crystal	space group	functional	result
PtPdLa4	P4/mcc	r2SCAN	first-neighbor distance r(La–Pt) 3.12 Å; first-neighbor distance r(La–Pd) 3.16 Å
IrFeAcO6	P312	r²SCAN+U	first-neighbor distance r(Ir–O) 1.93 Å; first-neighbor distance r(Fe–O) 2.01 Å; first-neighbor distance r(Ac–O) 2.52 Å